## isolated neutral Na–Bi atom pair, lowest electronic state found, relative to the separated-atom limit
scalar-relativistic Hartree-Fock results
remark: not checked against measurements; lacks spin-orbit coupling, which matters here
V(r = 2.6 Å): 0.207 eV

## TiN(001)/monoclinic HfO2(010)/TiN(001) capacitor with excess oxygen (7.5 atoms/nm²), O atom (bonded to 3 Hf at 2.07 to 2.23 Å and 1 La at 2.30 Å; bonded to the added La; 4.8 Å into the monoclinic HfO2(010) from the electrode's outer plane) at La on Hf's site (3.0 Å into the monoclinic HfO2(010) from the electrode's outer plane) in a stack
r2SCAN ΔSCF results
remark: atoms' shifts narrowly missed their lab check; one small model of the interface; includes a wider rearrangement of the stack; the oxide's binding energies are probably too high
Fermi-level-referenced O 1s binding energy (calibrated with one measured line): 530.23 eV

## formation of RuH(OH)F4 from RuOF4 and H2 via gas-phase addition
r2SCAN-D4//ωB97X-D3(BJ) results
remark: not checked against measurements; spin-contaminated
activation enthalpy ΔH‡ at 298 K for the singlet pathway from isolated reactants: 174.7 kJ mol⁻¹

## CH3 adsorbed on Rh(111) precovered with 1.9 acac per nm², 1.57 nm² cell, acac: acetylacetonate
rev-vdW-DF2 results
nearest surface Rh distance from adsorbate C: 2.09 angstrom
intramolecular C–H bond length of the adsorbed species: 1.10 angstrom

## wurtzite GaN with Gd on 16.7% of the cation sites, (0001) film at -3% biaxial strain, one quasi-random Ga40Gd8N48 cell, lowest unconstrained path found for polarization reversal in 48 formula units
HSE06 on r2SCAN+rVV10 geometries results
remark: not checked against measurements
ferroelectric switching energy barrier: 90.1 meV per formula unit

## beta-Ga2O3, vacancy-assisted diffusion of substitutional nitrogen on oxygen sites, path: the lowest for long-range travel along one line, charge -1
DFT (PBEsol) results
remark: not checked against measurements
diffusion energy barrier: 3.37 eV

## α-cristobalite SiO2(101) with 4.9 F per nm², etch step (*O)3SiF + COF2(g) → (*O)2SiF2 + *OCOF (COF2 breaking the Si-O back bond), 1.63 nm² cell
transition-state theory on HSE06-D3(BJ)//r2SCAN+rVV10 with a ωB97M-V cluster correction results
remark: r2SCAN+rVV10 missed its lab check on barriers
base-10 logarithm of the reaction rate in s⁻¹ per unoccupied site, starting from the gaseous reactant at 1 Torr and 25 °C: -31.1
base-10 logarithm of the reaction rate in s⁻¹ per unoccupied site, starting from the gaseous reactant at 1 Torr and 250 °C: -17.4
base-10 logarithm of the reaction rate in s⁻¹ per unoccupied site, starting from the gaseous reactant at 1 Torr and 600 °C: -9.9
base-10 logarithm of the first-order rate constant in s⁻¹ for reaction of the adsorbed reactant at 25 °C: -24.2
base-10 logarithm of the first-order rate constant in s⁻¹ for reaction of the adsorbed reactant at 250 °C: -9.3
base-10 logarithm of the first-order rate constant in s⁻¹ for reaction of the adsorbed reactant at 600 °C: -1.3

## reaction Ru(C2H5)Cp(CO)2* + O* → Ru(C2H4)Cp(CO)2* + OH* on Ru(10-15) precovered with 5.9 O per nm², surface cell area 1.69 nm²
RPBE//rev-vdW-DF2 results
remark: the layer rearranges into a higher form than its reference, and a lower one may exist; the search may have missed a lower arrangement of the layer; the clean surface was searched harder than the layer; the clean surface's cell may differ in width; it binds differently on the clean surface
difference in gas-referenced transition-state energy between the covered and clean surfaces (covered − clean): 1.81 eV